Calculated properties

Task: estimate the r²SCAN result for the (010) surface of orthorhombic Sr2GeO4 [Fddd] (5.2-Å-thick slab).
Answer: ionization potential (IP) 5.67 eV

Task: estimate the r²SCAN result for a neutral Hg-on-As antisite in Cs2K2HgAs2 [R-3m] (28-atom cell).
Answer: mean radial displacement of the defect's first coordination shell (positive outward) 0.079 Å and maximum change in position of a host atom 0.363 Å

Q: What does HSE06 give for a neutral C interstitial in cubic Mg4Bi3 [I-43d] (28-atom supercell)?
A: The average DOS within approximately ±0.4 eV of the Fermi level is 0.188 states/eV per atom.

Task: estimate the LDA result for orthorhombic ordered InP0.2As0.4Sb0.4 [Imm2].
Answer: enthalpy of formation -0.15 eV/atom